At the r2SCAN+rVV10 level, Cs₂SnAs₂ (space group Ibam) (remark: elastically unstable) shows a 11 component of the elastic stiffness tensor in Voigt notation of 30.6 GPa, a 12 component of the elastic stiffness tensor in Voigt notation of 13.8 GPa, a 13 component of the elastic stiffness tensor in Voigt notation of 9.1 GPa, a 22 component of the elastic stiffness tensor in Voigt notation of 35.8 GPa, a 23 component of the elastic stiffness tensor in Voigt notation of 5.5 GPa and a 33 component of the elastic stiffness tensor in Voigt notation of 54.6 GPa.